Computed values

Calculations on Al7P6Sb (Cm) (P = 2 GPa) with MS2 (remark: doubtful) yield an electron effective mass m* of 0.32 m0.
With HSE06, we obtain for Na5InF8 (I-4) a theoretical band gap of 6.8 eV.
Calculations on Co5Si (Cmmm) (spins ferromagnetic) with AM05 yield a net spin moment of 0.9 μB/atom.
With RPA@PBEsol, we obtain for VRu3 (I4/mmm) (remark: doubtful: it includes the strain energy of another functional's geometry) a formation energy from the elements of -0.1 eV/atom.
With PET-MAD-S 1.6 (machine-learned potential), we obtain for Ta7Co6 mu phase (+2% [0001] uniaxial strain) a cell volume per atom of 14 Å3/atom.
With r2SCAN, we obtain for CdSc2SnO6 (R3) (-0.5% uniaxial strain along [0001]) a cell volume per atom of 12 Å3/atom.
Calculations on BeCu2SnSe4 (Aem2) with LDA yield a density of electronic states g(E) within roughly 0.4 eV on either side of the Fermi level of 0.286 states/eV per atom.
Calculations on Ti3TaTl2C2 (P3m1) with r2SCAN yield an elastic tensor component C33 of 245.3 GPa, an elastic tensor component C44 of 86.36 GPa, a ν_VRH of 0.238, a speed of sound (longitudinal, polycrystalline) of 5.048 km s⁻¹, a vt (polycrystal) of 2.960 km s⁻¹ and a Debye temperature from elastic wave velocities of 393.1 K.
Calculations on Co2TiSi2 (I4/mmm) with PBEsol yield an elastic tensor component C33 of 361.3 GPa, an elastic tensor component C44 of 89.54 GPa, a ν_VRH of 0.286, a speed of sound (longitudinal, polycrystalline) of 7.431 km s⁻¹, a vt (polycrystal) of 4.069 km s⁻¹ and a Debye temperature from elastic wave velocities of 582.6 K.
Calculations on La3NdTe4Cl4 (P-1) with PBEsol yield a maximum local spin moment of 3.020 μB and an energy difference ΔE with respect to the I4mm ordered configuration of 0.172 meV per atom.
With RPA@r2SCAN, we obtain for BaSn (P4/mmm) an E − E(P63/mmc) of -91.91 meV per atom.
With EV93, we obtain for Zn7S5SeTe (R3m) a theoretical smallest direct gap of 0.880 eV.
Calculations on Sn8Si7C (R3m) with r2SCAN yield a cell volume per atom of 26 Å3/atom.
Calculations on LaGaAsBi (C2221) with revTPSS (remark: doubtful: it includes the strain energy of another functional's geometry) yield a formation energy from the elements of -0.8 eV/atom.
Calculations on Pd9Ni2Au (P4/mmm) (at 6 GPa) with mBEEF yield a net spin moment of 0.4 μB/atom.
With r2SCAN+D3(BJ), we obtain for HfTi2S6 (P-31m) a G_VRH of 30.24 GPa, a VRH-averaged elastic modulus E of 73.38 GPa, an elastic tensor component C11 of 157.5 GPa, an elastic tensor component C12 of 31.68 GPa and an elastic tensor component C13 of 9.63 GPa.
Calculations on Ti2Co3Ni2Al3 (P4mm) (at 6 GPa) with PET-OMat-S (machine-learned potential) yield a cell volume per atom of 12 Å3/atom.
Calculations on LiFeI4 (P2/m) (opposite spins on successive (100) layers) with vdW-DF-cx (remark: doubtful: a label or description may not fit the structure that was computed) yield a net spin moment of 0.0 μB/atom.
Calculations on Ta4Pd3Au (Pm) with AM05 yield a density of electronic states g(E) within roughly 0.2 eV on either side of the Fermi level of 0.713 states/eV per atom.
Calculations on Zr4VMo5Ir2 (Amm2) with PBEsol+DMFT yield a theoretical band gap of 0.0 eV.
Calculations on VTe (Cmcm) (biaxially strained by +1% in the (001) plane) with PBEsol yield a net spin moment of 0.0 μB/atom.
With PET-OMat-S (machine-learned potential), we obtain for Nb4RuAlC2 (P-6m2) (remark: without LO-TO splitting) a top zone-centre optical mode of 628 cm⁻¹.
With AK13, we obtain for CaGa2GeO6 (R-3) (remark: doubtful) a direction-averaged hole mass mh (harmonic mean) of 1.933 m0.
Calculations on PbHg4SeTe4 (Imm2) with PBEsol yield an electron effective mass m* of 0.26 m0.
Calculations on PdIn5 (P4/mmm) with r2SCAN+rVV10 yield a density of electronic states g(E) within roughly 0.2 eV on either side of the Fermi level of 0.352 states/eV per atom.
Calculations on ordered Cd0.25Hg0.75S (R3m) (-2.4% [11-20] uniaxial strain) with r2SCAN yield a cell volume per atom of 26 Å3/atom.
With HSE06+D3, we obtain for C8H6N2S6 (P21/c) a min. C–1NN distance of 1.086 Å and a distance from C to its farthest first-shell neighbor of 1.453 Å.
With rev-vdW-DF2, we obtain for AlAsSiS (P3m1) (-1% biaxial strain in the (0001) plane) a direction-averaged hole mass mh (harmonic mean) of 0.442 m0, a median optical transition energy E_med of 4.537 eV, a strain energy Es of 2.068 meV per atom and a mean in-plane normal stress in the tension-positive convention of -1.448 GPa.
With MACE-MPA-0 (machine-learned potential), we obtain for MgMnCoPt (P42/mmc) a cell volume per atom of 14 Å3/atom.
With HSE06+D3, we obtain for Si2H6O2S (Cmcm) a theoretical smallest direct gap of 4.763 eV and a direction-averaged hole mass mh (harmonic mean) of 1.955 m0.
With r2SCAN, we obtain for LaFeSi3 (I4mm) a theoretical band gap of 0.0 eV.
Calculations on Cu3Bi (P63/mmc) with r2SCAN yield a cell length a of 5.954 Å, a lattice constant c of 4.170 Å, a mass per unit volume of 10.37 g cm⁻³, an average nearest-neighbor distance of 2.602 Å and a shortest distance between bismuth and a neighbouring atom of 2.882 Å.